Q: What does PET-OMat-S (machine-learned potential) give for ZrTiPd (space group I4mm, no. 107)?
A: The bulk modulus K is 123 GPa.

Q: What does PBEsol give for Be2Zn2STe3 (space group Pmm2)?
A: The bulk modulus K is 61 GPa.

Q: What does PET-OMAD-S (machine-learned potential) give for Ca2CuAuZn4Sn2 (space group Amm2)?
A: The bulk modulus K is 64 GPa.

Task: estimate the Stillinger-Weber (force field) result for Cd₂HgS₂Te (space group P3m1, no. 156).
Answer: bulk modulus K 54 GPa

Q: What does PBEsol give for Zr₂Ta₃Al (space group Cmmm, no. 65)?
A: The bulk modulus K is 149 GPa.

Q: What does MACE-MPA-0 (machine-learned potential) give for Sc₃In₃AlN₇ (space group R3m, no. 160)?
A: The bulk modulus K is 185 GPa.

Q: What does SevenNet-0 (machine-learned potential) give for K₂NaZnF₆ (space group Fm3̄m, no. 225)?
A: The bulk modulus K is 40 GPa.

Q: What does PBEsol give for Cu₂SiS₂Se (space group Imm2, no. 44)?
A: The bulk modulus K is 87 GPa.

Q: What does PET-OMAD-S (machine-learned potential) give for Pb₃ZnSTeSe₂ (space group Amm2, no. 38)?
A: The bulk modulus K is 29 GPa.

Q: What does PET-OMAD-S (machine-learned potential) give for Sn2Si2CGe3 (space group Cm)?
A: The bulk modulus K is 75 GPa.

Q: What does GFN1-xTB (tight binding) give for In₅AlP₆ (space group P4̄m2, no. 115)?
A: The bulk modulus K is 69 GPa.

Q: What does PBEsol give for BaBe2P2 (space group P-3m1)?
A: The bulk modulus K is 73 GPa.

Task: estimate the SevenNet-l3i5 (machine-learned potential) result for Cs₂N₃I (space group P4/mbm, no. 127).
Answer: bulk modulus K 14 GPa

Q: What does SevenNet-l3i5 (machine-learned potential) give for HfPdCuIn (space group F4̄3m, no. 216)?
A: The bulk modulus K is 131 GPa.

Q: What does SevenNet-0 (machine-learned potential) give for ZrNb₃O₆ (space group R3̄, no. 148)?
A: The bulk modulus K is 121 GPa.

Q: What does PBEsol give for Pd₂CuIn (space group P4/mmm, no. 123)?
A: The bulk modulus K is 162 GPa.

Q: What does PBEsol give for La₃Sn (space group Pm3̄m, no. 221)?
A: The bulk modulus K is 49 GPa.

Task: estimate the SevenNet-0 (machine-learned potential) result for Pt₇Ni₂ (space group P3̄1m, no. 162).
Answer: bulk modulus K 214 GPa

Q: What does PET-OMAD-S (machine-learned potential) give for BeCdGe₂P₄ (space group I4̄, no. 82)?
A: The bulk modulus K is 79 GPa.

Task: estimate the HSE06 result for MgWRh₂ (space group P4/mmm, no. 123).
Answer: bulk modulus K 186 GPa

Task: estimate the MACE-MPA-0 (machine-learned potential) result for Mo₂GeSi₃ (space group C2, no. 5).
Answer: bulk modulus K 221 GPa

Q: What does PET-OMat-S (machine-learned potential) give for Hf2ZrTi6CN2 (space group Cm)?
A: The bulk modulus K is 133 GPa.

Q: What does PBEsol give for Hf₂Nb₇ (space group C2/m, no. 12)?
A: The bulk modulus K is 160 GPa.

Task: estimate the SevenNet-0 (machine-learned potential) result for PbCd₂ZnSe₄ (space group Pm, no. 6).
Answer: bulk modulus K 41 GPa